Computed values

rutile GeO₂ [P4₂/mnm], N_O–Va_O, charge +2, spin 1/2, about C2v symmetry, nucleus: O with 3 Ge at 1.87 to 1.93 Å, 2.77 Å from the atom with the most spin, mean of 4 alike
functional: DD-PBE0 on HSE06 geometries
isotropic hyperfine parameter a for ¹⁷O: -0.65 MHz
anisotropic ¹⁷O hyperfine coupling constant b (A∥ = a + 2b): -1.73 MHz
electric quadrupole interaction constant eQV_zz/h of O-17: 7.61 MHz
net spin within the atom's Voronoi cell: 0.007 electrons

amorphous In-Ga-O with In:Ga = 3:1, O atom (bonded to 2 In and 1 Ga; 3.47 Å from the defect) at interstitial H (charge -1; as H on metal; nearest metals In at 1.8 Å, In at 2.0 Å, Ga at 2.8 Å, In at 3.0 Å and Ga at 3.7 Å)
functional: LAK on r2SCAN geometries
remark: such values missed their lab check; a learned potential made the glass; usually not the lowest form at this charge
¹⁷O quadrupole coupling constant (C_Q): 5.16 MHz

TiN(111) with a full monolayer of O at the next-layer N lattice sites and 1/3 ML H bonded to O, reaction O-H* + Ru(EtCp)2 → O-Ru(EtCp)* + EtCpH (Ru(EtCp)2 = bis(ethylcyclopentadienyl)ruthenium), 0.93 nm² cell
functional: RPBE//r2SCAN+rVV10
remark: not checked against measurements
ΔE, separated reactants → adsorbed products: 2.53 eV
reaction energy from the separated reactants to the separated products: 1.60 eV
energy cost of desorbing the volatile by-product: -0.93 eV

an O vacancy with added 2 H near the interface of amorphous HfO2 on amorphous InGaZnO4, 5.7 Å into the amorphous HfO2 from interface 1
functional: HISS
remark: one site in one model; a lower structure may be missing; the passivant doesn't stay bonded at the defect; includes a wider rearrangement of the stack; not checked against measurements
binding energy of 2 H relative to free atoms (positive = bound), with the Fermi level at the valence band maximum of amorphous InGaZnO₄: 12.64 eV
total energy gain from adding 2 free H atoms, with the Fermi level in the middle of the gap of amorphous InGaZnO₄: 9.08 eV
energy required to remove 2 H as free atoms, with E_F at the CBM of amorphous InGaZnO₄: 5.53 eV

amorphous Ga-Zn-O with Ga:Zn = 2:1, O atom (bonded to 2 Ga and 1 Zn; 2.73 Å from the defect) at an O vacancy holding one H (charge +1; as H on metal; the missing O was bonded to 3 Ga; nearest metals Ga at 1.9 Å, Ga at 2.4 Å, Ga at 2.6 Å, Ga at 3.0 Å and Zn at 3.3 Å)
functional: HSE06 on r2SCAN geometries
remark: such values missed their lab check; a learned potential made the glass; includes a lasting rearrangement of the glass
¹⁷O quadrupole coupling constant (C_Q): 5.85 MHz

interstitial H in amorphous In-Zn oxide (In:Zn = 2:1), charge -1, with H bonded to In at 1.76 Å, Zn at 2.10 Å, and 2.53 Å from the nearest O
functional: r2SCAN
remark: a learned potential made the glass; this method's wavenumbers just missed their lab check
highest harmonic wavenumber of H: 1694 cm-1
Bader charge on H: -0.41 e

free-standing ML MoSi₂N₄ with Mo incorporated on an interior N lattice site
functional: dielectric-dependent range-separated hybrid r2SCAN
stable charge state at midgap Fermi level: 0.00 e
highest accessible stable charge state q: 1 e
most negative stable charge state: -1 e

gaseous (tert-butylimido)tris(diethylamido)niobium (Nb(NtBu)(NEt2)3), Nb atom (bonded to 4 N), isolated molecule
functional: HSE06 ΔSCF on r2SCAN+rVV10 geometries
remark: its lab check passed, but lacked some of these elements; less sure for a transition metal in a compound
niobium 3d5/2 core-electron binding energy shift (ΔCEBE) from Nb bonded to 5 Cl in gaseous NbCl₅: -5.10 eV

H₃PO₄-facilitated splitting of the Si–N linkage of Si(NH₂)₃-NHSi(NH₂)₃ (a molecular model of silicon nitride) by water in aqueous media, 3 further explicit waters, etchant at 1 mol/L, an alternative to the lowest path found, associative path
functional: ωB97M-V/C-PCM//B3LYP-D4
remark: this method missed its lab check; ωB97M-V's Si-N barriers are far below those from measured etch rates
largest free energy barrier at 25 °C measured from the reactants or any preceding minimum: 38.0 kJ mol⁻¹

wurtzite GaN with Sr on 25% of the cation sites and Zr on 25% of the cation sites, stress-free, one quasi-random Ga24Sr12Zr12N48 cell
functional: HSE06
remark: the same calculation in r2SCAN+rVV10 missed its lab check
ion-clamped dielectric constant perpendicular to c: 5.72
ε∞ (E ∥ c): 5.74

gaseous NiHI, name: hydridoiodonickel
functional: r2SCAN-D4//ωB97X-D3(BJ)
remark: the singlet is spin-contaminated, so the true gap may differ much; an electronic state is unsure
ΔE_elec(singlet − triplet): 0.43 eV

amorphous In-Zn-O with In:Zn = 1:3, O atom (bonded to 1 In and 2 Zn at 1.88 to 2.12 Å), defect-free, quenched sample 2
functional: HSE06 on r2SCAN geometries
remark: such values missed their lab check; a learned potential made the glass
¹⁷O quadrupole coupling constant (C_Q): 3.66 MHz

a-InGaZnO₄, O atom (bonded to 2 In, 1 Ga and 1 Zn; 3.59 Å from the defect) at an O vacancy (charge 0; the missing O was bonded to 3 In and 1 Zn; nearest metals In at 1.5 Å, In at 2.0 Å, In at 2.4 Å, Zn at 2.5 Å and Zn at 3.1 Å)
functional: r2SCAN
remark: not checked against measurements; a learned potential made the glass; with the core hole its sign may differ
O 1s binding energy shift in the initial-state approximation, relative to the O mean in the pristine film: 0.03 eV
initial-state chemical shift of the O 1s XPS binding energy from the same atom's defect-free value: -0.20 eV

diamond cubic Si [Fd3̄m], Al_Si–Pt_Si, charge 0, spin 1/2, about C1 symmetry, nucleus: Si with 4 Si at 2.34 to 2.35 Å, 6.12 Å from the atom with the most spin, mean of 2 alike
functional: r2SCAN on HSE06 geometries
remark: the isotropic part lacks core polarization
²⁹Si Fermi contact term: -24.3 MHz
axial component b of the ²⁹Si hyperfine tensor (A∥ = a + 2b): -4.73 MHz

layered hexagonal (held flat) GaN with Lu on 16.7% of the cation sites, clamped to the wurtzite phase's (0001) plane at +1% biaxial strain, one quasi-random Ga40Lu8N48 cell
functional: r2SCAN
remark: not checked against measurements
relative energy (wurtzite film = 0): 405.1 meV per formula unit

wurtzite GaN [P6₃mc], Al_Ga–Va_Ga, charge -2, spin 1/2, about C1 symmetry, nucleus: N with 4 Ga at 1.95 to 1.97 Å, 2.97 Å from the atom with the most spin
functional: r2SCAN on HSE06 geometries
¹⁴N NQCC: -0.09 MHz
net spin within the atom's Voronoi cell: 0.036 electrons

first intermediate in the aqueous cleavage of the Si-O bond of Si(OH)F2-OSiH3 (a cluster model of SiO2) by HF2⁻ with NH4⁺, 3 further explicit waters, etchant at 1 mol/L, its parts already together, associative path; at this point: adduct
functional: B3LYP-D4/C-PCM
silicon–oxygen separation along the bond to the leaving group: 1.669 Å

gaseous CdH2, name: cadmium dihydride
functional: PBE0-D3(BJ)//ωB97X-D3(BJ)
remark: not checked against measurements; the ion is at best metastable
adiabatic electron affinity (AEA): -0.13 eV
vertical electron detachment energy of the anion: 0.33 eV

stack of monoclinic HfO2(010) between TiN(001) electrodes, interface 2
functional: LAK
remark: one small model of the interface; the same calculation in HSE06 failed its lab check on electron barriers
hole barrier height from the Fermi level to the oxide VBM: 3.91 eV

SiGe (F-43m) with B on 3.7% of the Si sites (8.7×10²⁰ cm⁻³), ordered alloy, periodic array of neutral dopants, at the undoped r2SCAN lattice, no spin-orbit coupling
functional: LAK on r2SCAN geometries
remark: the same calculation in HSE06 missed its lab check
hole optical effective mass: 0.343 m0
bare plasma frequency ω_p: 1.87 eV

gadolinium-doped HfO₂, antipolar orthorhombic phase (Pbca), 6.25% of cation sites doped, 1.56% of oxygen sites vacant as compensation, stress-free, one quasi-random Hf30Gd2O63 cell
functional: r2SCAN+rVV10
mean Bader charge on Gd atoms: 2.21 e
mean Bader charge on Hf atoms: 2.73 e
mean Bader charge on O atoms: -1.37 e

O vacancy with added NH near the interface of amorphous HfO₂ on amorphous In₂O₃, 0.6 Å into the amorphous In2O3 from interface 1
functional: HSE06
remark: one site in one model; a metastable level; the glass itself may hold the carrier; this method missed its lab check
thermodynamic transition level ε(+1/0) relative to the valence band maximum of amorphous In₂O₃: 0.89 eV

CH₂OH adsorbate on Si-terminated RhSi(011) with the MnP structure (lattice axes b < a < c)
functional: rev-vdW-DF2
net Bader charge of the adsorbate: -0.62 e
adsorbate-induced work function change, one adsorbate per 1.58 nm²: 0.21 eV
highest unscaled harmonic adsorbate frequency ω_max: 3509 cm-1

the gas-phase dissociative ionization e⁻ + IrOI → IrO + I⁺ + 2 e⁻
functional: ωB97M-V//ωB97X-D3(BJ)
remark: not checked against measurements; includes a large, rough spin-orbit shift; a ground state's spin is unsure; spin-contaminated
reaction threshold energy from thermochemistry at 0 K: 12.95 eV